Computed values

r2SCAN meta-GGA predicts that a free-standing 0.78 nm thick (10-11) film of NbSi2 (P6222) (20 atomic layers, both faces Si-terminated and cut 0.67 Å above the next Si layer, 300 K, current along [1-210], by projection on atomic spheres) (remark: partly reconstructed from the ideal cut) has a share of the ballistic conductance (layer 1 from the top, Si) of 1.9 %, a share of the ballistic conductance (layer 2 from the top, Si) of 3.0 %, a share of the ballistic conductance (layer 3 from the top, Si) of 1.9 %, a share of the ballistic conductance (layer 4 from the top, Si) of 1.1 %, a share of the ballistic conductance (layer 5 from the top, Nb) of 11.2 % and a share of the ballistic conductance (layer 6 from the top, Nb) of 18.6 %.